Computed values

formula & space group & case & theory & remark & result & experiment \\
\hline
ordered W₀.₂₅Mo₀.₇₅S₂ & Imm2 & (010) in-plane biaxial strain of +2.4% & LDA & - & hole mass (harmonic mean over directions) 0.587 m_e & - \\
Pt₃Ru₅ & P6̄m2 & - & r²SCAN & - & volume 14.3 Å³ per atom & - \\
CuTi & P4/nmm & (001) in-plane biaxial strain of -4.5% & PET-MAD-S 1.6 (machine-learned potential) & without LO-TO splitting & highest zone-center phonon 304 cm⁻¹ & - \\
ordered Sn₀.₅Si₀.₅C & P4̄m2 & - & HSE06@PBE & - & theoretical band gap 1.91 eV & - \\
ordered GaP₀.₂₅As₀.₇₅ & Pc & - & GFN1-xTB (tight binding) & - & volume 23.6 Å³ per atom & - \\
tin(IV) oxide (SnO₂) & C2 & - & HSE06@PBE & - & theoretical smallest direct gap 4.078 eV & SnO2 (rutile, P42/mnm): band gap = 3.7 eV (0 K) \\
otavite (cadmium(II) carbonate) & R3̄c & (101̄0) in-plane biaxial strain of -1.2% & HSE06@PBE & - & theoretical band gap 4.42 eV & - \\
WNbCN & Pmm2 & +4.5% [010]/[001] shear strain & r²SCAN & - & density of states within about 0.2 eV of the Fermi level 0.101 states/eV per atom; energy relative to the unstrained cell 14.84 meV/atom; shear stress 9.664 GPa & - \\
Zn₂La & Imma & - & r²SCAN & - & density of states within about 0.2 eV of the Fermi level 0.812 states/eV per atom & - \\
Mn₂Na₂PAs & P4mm & AFM stacking of FM (001) layers & AM05 & doubtful: it includes the strain energy of another functional's geometry & energy relative to the ferromagnetic start -9.32 meV per Mn atom & - \\
AlSc₂InO₆ & R3 & (0001) in-plane biaxial strain of +1.5% & GGA-PBEsol & - & hole mass (harmonic mean over directions) 1.096 m_e; mean in-plane stress, positive in tension 5.571 GPa & - \\
Ta4O5S5 & P-1 & - & r²SCAN & doubtful: it includes the strain energy of another functional's geometry & formation energy -1.74 eV per atom & - \\
ordered TiSi₀.₅Ge₀.₅ & Pmmm & - & GGA-PBE & - & lowest optical phonon at the zone centre (negative if imaginary) 77.30 cm⁻¹ & - \\
AlB3N4 & Pmm2 & at 1 GPa & PBE+D3(BJ) & - & lattice constant a 2.635 Å; lattice constant b 6.452 Å; lattice constant c 4.700 Å; density 2.399 g/cm³; mean distance to the nearest neighbour 1.498 Å; shortest distance from B to its first shell of neighbours 1.365 Å & - \\
Al₂GaN₃ & P6₃mc & - & PET-OMat-S (machine-learned potential) & - & energy relative to the P3m1 order with 17% unlike pairs 0.370 meV/atom & - \\
CrCd₂O₄ & I4/mmm & - & r²SCAN & doubtful: it includes the strain energy of another functional's geometry & formation energy -1.47 eV per atom & - \\